Simulation summary

Formula; System; Functional; Remark; ¹⁷O quadrupolar coupling constant C_Q [MHz]; η (EFG)
amorphous InGaZnO_x (In/Ga/Zn molar ratio 3/2/1); O atom (bonded to 3 In at 2.08 to 2.21 Å), quenched structure 4, no defects; r2SCAN; "such values missed their lab check; a learned potential made the glass"; 5.48; 0.23